Computed values

| Compound | Case | Functional | Remark | Result |
|---|---|---|---|---|
| Mn at the Σ11 STGB (boundary plane (113), tilt axis [1-10]) in fcc Cu | solute coverage of 1.18 nm⁻² | RPBE | the same calculation in r2SCAN missed its lab check | segregation energy from its most stable site in bulk Cu (negative if bound) (most stable site) -0.07 eV |
| a-InGaZnO4 | O atom (bonded to 1 In, 1 Ga and 1 Zn; 3.26 Å from the defect) at interstitial H (charge +1; as a hydroxyl; nearest metals Zn at 2.3 Å, Zn at 2.5 Å, In at 2.5 Å, In at 2.6 Å and In at 2.8 Å) | r2SCAN meta-GGA | such values missed their lab check; a learned potential made the glass | quadrupole coupling C_Q of ¹⁷O 4.81 MHz; field-gradient asymmetry η 0.79 |